Computed values

AgBiO₂ [P4mm, no. 99] by LDA -> min. optical phonon freq. at Γ (imag. as negative) 99.41 cm⁻¹
Ge₄SiSn [P3m1, no. 156], -1.5% biaxial strain in the (11-20) plane by GFN1-xTB (tight binding) -> min. optical phonon freq. at Γ (imag. as negative) 31.96 cm⁻¹
AsBInN [P3m1, no. 156] by GGA-PBEsol -> min. optical phonon freq. at Γ (imag. as negative) 91.43 cm⁻¹
ordered InP₀.₅As₀.₂₅Sb₀.₂₅ [P-4m2, no. 115], +1.5% biaxial strain in the (001) plane by MACE-MPA-0 (machine-learned potential) -> min. optical phonon freq. at Γ (imag. as negative) 47.98 cm⁻¹
Mg2SSe [P4/mmm], +1.5% uniaxial strain along [110] by r²SCAN -> min. optical phonon freq. at Γ (imag. as negative) 94.30 cm⁻¹
CsCu₃S₂ [P-3m1, no. 164], -1.5% uniaxial strain along [1-100] by GGA-PBE -> min. optical phonon freq. at Γ (imag. as negative) 51.44 cm⁻¹, average ε∞ 4.752, static refractive index n(0) averaged over directions 2.180
SnTe₄Ti [P2/m, no. 10] by PBE+D3(BJ) -> min. optical phonon freq. at Γ (imag. as negative) 45.85 cm⁻¹
ordered CuCl₀.₅I₀.₅ [P4mm, no. 99] by PBE+D3(BJ) -> min. optical phonon freq. at Γ (imag. as negative) 41.67 cm⁻¹